DFT results

crystal & method & remark & result & observed \\
\hline
P212121 BaSiO3(001) on P42/mnm TiO2(101) & r²SCAN+rVV10 & - & work of separation 1.20 J/m²; shortest distance across 2.05 Å; interface dipole -2.84 eV & - \\
F-43m YNiSb(110) with a Fm-3m CoSi2(110) overlayer & r²SCAN+rVV10 & this method failed a lab check: work of separation & work of separation 2.45 J/m² & - \\
Pca21 PtGeSe(010) with an I-4 ZnAl2Te4(100) overlayer & r²SCAN+rVV10 & - & work of separation 0.47 J/m²; shortest distance across 2.65 Å; interface dipole 0.06 eV & - \\
I4/mmm In(110) on Pnma Li3PO4(100) & r²SCAN+rVV10 & this method failed a lab check: work of separation & work of separation 0.38 J/m² & - \\
Pnma ZrGe(110) with a Pm-3n Nb3Sn(100) overlayer & r²SCAN+rVV10 & - & work of separation 3.39 J/m²; shortest distance across 2.56 Å; contact potential -0.33 eV & - \\
C2/m Al2O3(100) with a Fm-3m Pt(100) overlayer & r²SCAN+rVV10 & this method failed a lab check: work of separation & work of separation 0.84 J/m² & - \\
R3m NiS(11-20) on Fm-3m ZrB12(100) & r²SCAN+rVV10 & - & work of separation 2.53 J/m²; shortest distance across 1.91 Å; contact potential 1.37 eV & - \\
Ti(0001) on top of diamond-type C(111) & r²SCAN+rVV10 & this method failed its lab check & work of separation 3.53 J/m²; work of adhesion (at most twice the metal's surface energy) 3.53 J/m²; contact angle 62 degrees & Ti on C (graphite): work of adhesion = 2.92 J/m² (2073 K, liquid metal, contact angle) \\
Fd-3m LaRh2(100) on R-3m Bi2Te3(0001) & r²SCAN+rVV10 & this method failed a lab check: work of separation & work of separation 1.95 J/m² & - \\
Fm-3m Rh(100) with a Fm-3m ThSe(100) overlayer & r²SCAN+rVV10 & - & work of separation 3.65 J/m²; shortest distance across 2.51 Å; contact potential -2.49 eV & - \\
Mg(0001) on Zr-ended Zr2SnC(0001) (211 MAX structure) & r²SCAN+rVV10 & - & work of separation 2.46 J/m²; work of adhesion (at most twice the metal's surface energy) 1.33 J/m²; contact angle 0 degrees; spacing 2.65 Å & - \\
P42/nmc HfO2(100) on F-43m CdS(110) & r²SCAN+rVV10 & - & work of separation 0.74 J/m²; shortest distance across 2.20 Å; interface dipole -1.11 eV & - \\
Au(111) on AlF3(11−20) (rhombohedral trifluoride structure) & r²SCAN+rVV10 & this method failed a lab check: a work of adhesion's change between two substrates & work of separation 0.25 J/m²; work of adhesion (at most twice the metal's surface energy) 0.25 J/m²; contact angle 142 degrees & - \\
Pd(111) on top of La-terminated La2SiO5(010) & r²SCAN+rVV10 & this method failed a lab check: a work of adhesion's change between two substrates & work of separation 1.08 J/m²; work of adhesion (at most twice the metal's surface energy) 1.08 J/m²; contact angle 115 degrees & - \\
I-42m Cu2CdGeSe4(001) with a R-3m LaCuO2(01-12) overlayer & r²SCAN+rVV10 & - & work of separation 0.72 J/m²; shortest distance across 1.98 Å; interface dipole -0.89 eV & - \\
R3m BaTiO3(11-20) with a Fm-3m Cu(110) overlayer & r²SCAN+rVV10 & this method failed a lab check: work of separation & work of separation 1.03 J/m² & - \\